With DFT (PBEsol), we obtain for rock-salt niobium carbide a compression modulus of 322 GPa. In the lab, NbC (Fm-3m) shows a bulk modulus of 307 GPa (initial value from lattice parameter compression, shock-based marker pressure scale, high-pressure X-ray diffraction).

Calculations on half-Heusler NbFeBi with DFT-LDA yield a compression modulus of 173 GPa.

Calculations on YPd₂Sn (Fm3̄m) with DFT-LDA yield a compression modulus of 137 GPa.

Calculations on ordered Ta₀.₇₅Nb₀.₂₅P (C2) with DFT (PBEsol) yield a compression modulus of 216 GPa.

With DFT (PBEsol), we obtain for Sc₃SnC (Pm3̄m) a compression modulus of 109 GPa.

With DFT (PBEsol), we obtain for ordered In₀.₅Ga₀.₅P (P3m1) a compression modulus of 73 GPa.

Calculations on Ti₂NbVN₄ (Cmmm) with PET-MAD-S 1.6 (machine-learned potential) yield a compression modulus of 274 GPa.

Calculations on AuAlGa (F4̄3m) with PET-OMAD-S (machine-learned potential) yield a compression modulus of 95 GPa.